Calculated properties

Formula & Case & Theory & Remark & Result \\
\hline
hydroxylated (101) face of α-cristobalite (SiO$_{2}$) bearing 4.9 Q³ silanols per nm² & etch step (*O)2SiF2 + HBr(g) → (*O)SiBrF2 + *OH (HBr breaking the Si-O back bond; once the site has reacted with 1 HF), 1.63 nm² surface cell & rev-vdW-DF2//r2SCAN+rVV10 & not checked against measurements & adsorption energy before reaction (negative if bound) -0.40 eV; reaction energy (from the separated reactants to the product) 0.26 eV; reaction energy (from the separated reactants to the product, at the best site found) 0.08 eV \\
bare TiN(100) surface & ordered monolayer of the thiol C12H10S (R-SH → RS* + ½ H2, R = biphenyl-4-yl), 3.2 molecules/nm², 2 per cell & optB88-vdW on rev-vdW-DF2 geometries & this kind of calculation missed its lab check; such changes were mostly too negative; noisy by about 0.05 eV & change in work function on coating 0.88 eV \\